| compound | space group | functional | E$_{form}$ [eV atom⁻¹] |
|---|---|---|---|
| rhombohedral Ti$_2$GaN (titanium gallium nitride) | R3m, no. 160 | r²SCAN | -1.3 |
| tetragonal intermetallic La$_5$InSn$_2$ | I4/mcm, no. 140 | r²SCAN | -0.7 |
| Tl5BiF8 | R-3m | r²SCAN | -2.0 |
| tetragonal ZrTiSb (zirconium titanium antimonide) | P4/nmm, no. 129 | r²SCAN | -0.7 |